First-principles data

r2SCAN+U+rVV10 run on Co3F6O6Sb4 (R3) finished: formation energy = -1.90 eV per atom
r2SCAN+U run on Li5Ni5O12Sn2 (C2) finished: formation energy = -1.72 eV per atom
HSE06 run on BaCuTeF (P4/nmm), no spin finished: formation energy = -2.14 eV per atom
r²SCAN run on crednerite CuMnO2 finished: formation energy = -1.52 eV per atom
r²SCAN run on In3RuY4 (P4/mmm) finished: formation energy = -0.57 eV per atom
r²SCAN run on Al2CoFe4 (R-3m) finished: formation energy = -0.21 eV per atom
r2SCAN+rVV10 run on Ta4SeS (P4mm) finished: formation energy = -0.61 eV per atom
r2SCAN+rVV10 run on InS6Sc3 (R3) finished: formation energy = -1.82 eV per atom